{"compound": "Si/Ti-terminated TiSi(210) with one outermost Si atom replaced by Ag", "system": "in the b < c < a setting", "method": "RPBE on rescaled rev-vdW-DF2 geometries", "remark": "the same calculation in rev-vdW-DF2 missed its lab check on pure metals", "substitution energy (Ag taken from solid Ag, Si returned to solid Si) [eV]": 1.96, "segregation energy (from the like site 5.0 Å deep, negative if this site is favored) [eV]": -0.50}
{"compound": "hydroxylated α-cristobalite SiO2(101) (single silanols, 4.9 OH/nm²)", "system": "band of the O-H stretch of hydrogen-bonded OH bonded to Si (the lower in wavenumber of 2 such; one mode per cell) at the reacting site before the step O-Ru(C5H5)(CO)2* + H2O → O-Ru(OH)(CO)2* + CpH (earlier: RuCpEt(CO)2 binds at O-H and loses Et as C2H6), in-plane cell area of 1.6 nm²", "method": "rev-vdW-DF2", "mean length of the stretching bonds [Å]": 0.993}
{"compound": "interstitial In in amorphous La2O3", "system": "charge state +1, averaged over cells", "method": "PBEsol on r2SCAN geometries", "remark": "not checked against measurements; a learned potential made the glass; a lower path may be missing; the glass settles at the lowest site, which raises the barrier", "barrier to migrate 10 Å from its lowest site [eV]": 2.87}
{"compound": "clean Si0.5Ge0.5(100)-p(2×2) with buckled dimers", "system": "Si atom (in F3Si; bonded to 3 F, and to Ge of the surface) of reacted SiF4 (split into F3Si (on Ge) and F (on Si)), surface concentration Γ = 0.82 nm⁻²", "method": "HSE06 ΔSCF on r2SCAN+rVV10 geometries", "remark": "its lab check passed, but had no case like this; one random arrangement of the alloy; other products may be lower", "core-level Si 2p3/2 binding energy (from the vacuum level of the adsorbate-free surface, calibrated to one measured line) [eV]": 107.89, "core-level Si 2p3/2 binding-energy shift (relative to the substrate's own line) [eV]": 3.66}